Computed values

Crystal & Space group & System & Theory & Result & experiment \\
\hline
Sc4Au3Sn & R-3m & (10-10) surface, 5.6 Å film & r2SCAN & density of states within about 0.2 eV of the Fermi energy 0.588 states/eV per atom & - \\
cubic YAuAgAl & F$\bar{4}$3m, #216 & (110) slab, 9.5 Å film & PBEsol & surface energy σ 1.06 J m-2 & - \\
monoclinic LuVO$_4$ & C2/c, #15 & lanthanum-for-lutetium substitution, 1 in 4 & HSE06 & theoretical maximum gap around the Fermi energy 4.231 eV; theoretical E$_{gap}$ (HOMO-LUMO) 4.231 eV & undoped LuVO4 (I41/amd): band gap 3.8 eV (single crystal) \\
K3FeO2 & P41212 & S substituting for O, 1 in 8 & PBEsol & net spin magnetic moment per cell 12 μB; highest spin magnetic moment among all atomic sites 2.516 μB & - \\